First-principles data

compound, space group, case, theory, out-of-plane strain normal to (0001) [%]
Pb5SnS5Se, P3m1, +1.2% biaxial strain in the (0001) plane, r²SCAN, -1.245
ordered AlP0.25As0.75, R3m, -1% biaxial strain in the (0001) plane, r²SCAN, 0.499
Sc2InAlN4, R-3m, -0.75% biaxial strain in the (0001) plane, r²SCAN, 0.334
ScInS2, R-3m, -1.5% biaxial strain in the (0001) plane, HSE06, 0.793